[r2SCAN meta-GGA] lead oxide (Pb12O17) in P1: theoretical energy gap = 1.31 eV
[HSE06 hybrid DFT] Na2SrGeSb2P6O24 in R3: theoretical energy gap = 4.16 eV
[r²SCAN+U] TiVO3 in R3c: volume = 10.4 Å3/atom
[HSE06 hybrid DFT] Nb3Ag2O7F3 in P2_1: theoretical direct gap Eg^dir = 3.05 eV, theoretical band gap in the presence of spin-orbit coupling = 2.96 eV
[r²SCAN+rVV10] strontium iridium oxide (Sr3IrO6) in R-3 (remark: with most of the surface rearranged): Wulff-averaged surface energy = 0.98 J m⁻², Wulff area ratio A_{hkl}/A_total for the dominant form = 55 %, equilibrium morphology flatness = 1, crystal elongation from the Wulff construction = 1.16, sphericity (Wulff construction) = 0.93, formation energy of a 5-nanometer particle = -2.184 eV atom⁻¹
[r²SCAN+rVV10] TlLiNa2P2O7(001) surface in C222_1: VBM depth below vacuum (semi-local functional) = 5.53 eV, electron affinity Eea calculated with a semilocal XC functional = 0.99 eV
[r2SCAN meta-GGA] Ho2ScNi2 in R-3, (2-1-16) surface, no spin: specific surface energy = 1.28 J m⁻²
[r2SCAN meta-GGA] intermetallic La3Pd4Zn7(100) surface in C2/m: specific surface energy = 1.10 J m⁻²
[r2SCAN meta-GGA] intermetallic Pd3Cu in P-3m1: volume = 14.2 Å3/atom
[optB86b-vdW] BaSr2As2S6 in Cc: E_f = -1.35 eV atom⁻¹
[the study of a defect (r²SCAN+rVV10, along one configuration coordinate)] indium aluminum arsenide (In2AlAs3) in I-4m2, Ge_As center: acceptor-related photoluminescence bandwidth (room temperature) = 0.16 eV
[r2SCAN meta-GGA] intermetallic RhIr2 in P6_3/mmc: density = 19.19 g/cm³, E_compound − E_competing phases = 24 meV/atom, cohesion energy = 6.57 eV atom⁻¹, density of states at the Fermi energy = 0.93 per eV per atom
[HSEsol] Sb2SiO5 in P2_1: magnetization M = 0.00 μ_B/atom
[r2SCAN meta-GGA] Pa4N5Te3 in P4/nmm: volume = 20.8 Å3/atom
[r2SCAN meta-GGA] manganese arsenide (MnAs2) in Pnnm: density = 6.11 g/cm³, E_compound − E_competing phases = 21 meV/atom, cohesion energy = 3.26 eV atom⁻¹, density of states at the Fermi energy = 0.31 per eV per atom
[r2SCAN meta-GGA] tantalum tungsten oxide (Ta2WO3) in P4/mmm: magnetization M = 0.00 μ_B/atom
[r²SCAN+U] V11SrAs8O35 in P4: K0 = 30 GPa
[the Bethe-Salpeter equation (on r²SCAN's bands)] copper indium aluminum oxide (Cu7InAl6O14) in R-3, gap: HSE06: S1 exciton binding energy (BSE) = 0.278 eV
[r2SCAN meta-GGA] wakefieldite (yttrium orthovanadate), neutral Va_O center: vacancy-induced Δμ_tot = 0.00 μB
[r2SCAN meta-GGA] Sr5O13P3 in P6_3/m: E_f = -3.06 eV atom⁻¹
[r2SCAN meta-GGA] titanium niobium oxide (TiNb2O3) in P4/mmm: density = 6.47 g/cm³, E_compound − E_competing phases = 20 meV/atom, cohesion energy = 6.75 eV atom⁻¹, density of states at the Fermi energy = 0.20 per eV per atom
[r²SCAN+rVV10] Li2Rb2SeS in P4mm: volume = 24.6 Å3/atom
[r2SCAN meta-GGA] MgTa2O4 in Pnnm (remark: with spin-orbit coupling): E_compound − E_competing phases = 53 meV/atom
[r2SCAN meta-GGA] titanium tantalum carbide (TiTa2C3) in Immm, isolated Cu solute atom: ΔH_sol(Cu) = 2.42 eV, Cu solution enthalpy at saturation = 2.42 eV, volume change per Cu solute atom = 8.3 Å^3, solution enthalpy difference (at saturation minus from the element) = 0.00 eV